MACE-MPA-0+D3(BJ) (machine-learned potential) predicts that TiO2 (Pnma) has an E − E_anatase of 71.12 meV/atom.